BeZn3S4 (P-43m, #215) was studied in mTASK, where its harmonic mean of the directional hole effective masses equals 0.507 m_0.
FrRb3Br4 (Cmmm, #65) was studied in r2SCAN+D3(BJ)+SOC (remark: doubtful), where its harmonic mean of the directional hole effective masses equals 1.381 m_0.
MgCu2SiS2TeSe (P1, #1) was studied in r²SCAN (remark: doubtful), where its harmonic mean of the directional hole effective masses equals 0.612 m_0.
Cs2K2ZnBi2 (R-3m, #166) was studied in SOGGA, where its harmonic mean of the directional hole effective masses equals 1.184 m_0, its arithmetic mean of the Voigt and Reuss shear moduli equals 5.49 GPa, its Hill-averaged Young's modulus equals 14.07 GPa, its elastic tensor component C11 equals 19.48 GPa and its elastic tensor component C12 equals 7.48 GPa.
Within LDA, Cs2S2O5 (P1) (remark: doubtful) is found to have a harmonic mean of the directional hole effective masses of 6.364 m_0.
RbAuH3 (I4/mmm) was studied in r²SCAN, where its harmonic mean of the directional hole effective masses equals 0.416 m_0 and its maximum phonon frequency at Γ (simulation cell) equals 1979 cm^-1.
Within EV93, NiSiS3 (C2/m) (remark: doubtful) is found to have a harmonic mean of the directional hole effective masses of 2.442 m_0.
Cs3KS2 (P-4m2) was studied in rSCAN, where its harmonic mean of the directional hole effective masses equals 2.177 m_0.
Within r²SCAN, Mg2HgZnS4 (I-42m) is found to have a harmonic mean of the directional hole effective masses of 0.502 m_0.
BaB2GeO6 (R-3) was studied in TM (remark: doubtful), where its harmonic mean of the directional hole effective masses equals 2.412 m_0.
Sr2MnSO6 (Fm-3m, #225) was studied in r²SCAN (remark: not the ground state; doubtful), where its harmonic mean of the directional hole effective masses equals 0.952 m_0.
Within r2SCAN+D3(BJ)-ATM, NaBaSeF (P4/nmm, #129) is found to have a harmonic mean of the directional hole effective masses of 1.027 m_0.
Within mBEEF, ordered Cs0.5K0.25Rb0.25AuSe (Imm2, #44) is found to have a harmonic mean of the directional hole effective masses of 0.958 m_0 and a mixing enthalpy with respect to Amm2 CsRbAu2Se2 and Amm2 CsKAu2Se2 of 0.555 meV per atom.
Within LDA, ScZn3AlO6 (R3m) is found to have a harmonic mean of the directional hole effective masses of 1.081 m_0.
Within PBEsol+D4, Al2SSe2 (Imm2, #44) is found to have a harmonic mean of the directional hole effective masses of 1.112 m_0.
Within MS2, half-Heusler TaPtGa is found to have a harmonic mean of the directional hole effective masses of 0.255 m_0.
Within GGA-PBEsol, ZnIn2PbCl6 (R3) is found to have a harmonic mean of the directional hole effective masses of 2.044 m_0, an arithmetic mean of the Voigt and Reuss shear moduli of 4.51 GPa, a Hill-averaged Young's modulus of 12.75 GPa, an elastic tensor component C11 of 42.21 GPa and an elastic tensor component C12 of 35.12 GPa.
Within vdW-DF2, ordered Al0.25In0.25Ga0.5OF (Amm2, #38) (remark: doubtful) is found to have a harmonic mean of the directional hole effective masses of 3.423 m_0.
Li3PSe4 (P-43m) was studied in GGA-PBEsol, where its harmonic mean of the directional hole effective masses equals 1.658 m_0, its arithmetic mean of the Voigt and Reuss shear moduli equals 4.43 GPa, its Hill-averaged Young's modulus equals 11.47 GPa, its elastic tensor component C11 equals 21.27 GPa and its elastic tensor component C12 equals 3.27 GPa.
Within r2SCAN+D3(BJ), YSc3S6 (Cm, #8) is found to have a harmonic mean of the directional hole effective masses of 0.952 m_0, a maximum phonon frequency at Γ (simulation cell) of 355.8 cm^-1 and a mixing enthalpy with respect to P-3m1 Sc2S3 and P-3m1 Y2S3 of 15.88 meV per atom.
NaBeP (P4/nmm, #129) was studied in PBEsol+SOC, where its harmonic mean of the directional hole effective masses equals 0.394 m_0.
LiHTe (Ama2, #40) was studied in LDA, where its harmonic mean of the directional hole effective masses equals 0.525 m_0.
Within LDA, Cd2HfSnO6 (R3, #146) is found to have a harmonic mean of the directional hole effective masses of 2.520 m_0, a maximum phonon frequency at Γ (simulation cell) of 749.9 cm^-1 and a mixing enthalpy with respect to R3c CdSnO3 and R3c CdHfO3 of -2.770 meV per atom.
Within r²SCAN, Mg3CdO4 (Pmm2) is found to have a harmonic mean of the directional hole effective masses of 0.997 m_0.